Simulation summary

Sr2YTaO6 [I4/m, #87] by G0W0 from r2SCAN (with r2SCAN's spin-orbit coupling added) → calculated min. direct gap (G0W0, incl. SOC) 6.06 eV, calculated difference between the direct and fundamental band gaps (G0W0+SOC) 0.06 eV
Ca2SnS4 [Pnma] by G0W0 from r2SCAN (with r2SCAN's spin-orbit coupling added) → calculated min. direct gap (G0W0, incl. SOC) 4.16 eV, calculated difference between the direct and fundamental band gaps (G0W0+SOC) 0.00 eV